DFT results

InBr (Cmcm, no. 63); HSE06+D3 (remark: of the electrons alone, at long wavelengths); refractive index: 2.70; birefringence: 0.350
pyrite FeS2 (Pa-3), on the r2SCAN structure; DFT-PBEsol (remark: on the structure from r²SCAN, of the electrons alone, at long wavelengths); refractive index: 4.58; birefringence: 0.000 [expt.: refractive index 3.07]
ilmenite NiTiO3 (R-3, no. 148), structure from r2SCAN with a Hubbard U correction; DFT-HSE06 (remark: on the structure from r²SCAN+U, of the electrons alone, at long wavelengths); refractive index: 2.27; birefringence: 0.151
ZnMoO4 (P-1); r²SCAN0 (remark: of the electrons alone, at long wavelengths); refractive index: 1.79; birefringence: 0.0459
rock-salt CaSe (Fm-3m); revPBE (remark: of the electrons alone, at long wavelengths); refractive index: 2.34; birefringence: 0.000 [expt.: refractive index 2.274 (B1, at 589 nm)]
beta-GaS (P63/mmc, no. 194), geometry from r2SCAN plus rVV10 nonlocal correlation; DFT-PBEsol (remark: on the structure from r²SCAN+rVV10, of the electrons alone, at long wavelengths); refractive index: 2.54; birefringence: 0.351 [expt.: refractive index 2.715 (at 633 nm)]
NiO (Fm-3m, no. 225); PBEsol+U (remark: of the electrons alone, at long wavelengths, on the crystal relaxed again in that, with a U of 6.2 eV on Ni); refractive index: 2.41; birefringence: 0.000 [expt.: refractive index 2.37 (293 K), size of the birefringence 0.003 (at 590 nm, thin layer, single antiferromagnetic domain below Néel temperature, optic axis [111], approximate)]
defect stannite HgIn2Te4; HSE06+D3 (remark: of the electrons alone, at long wavelengths); refractive index: 3.08; birefringence: 0.0240